DFT results

compound & space group & case & theory & calculated smallest valence-to-conduction band gap at the same k-point [eV] \\
\hline
tetragonal CsHI₂ & No. 140 & -1.5% [100] uniaxial strain, lateral dimensions fixed & LDA & 3.667 \\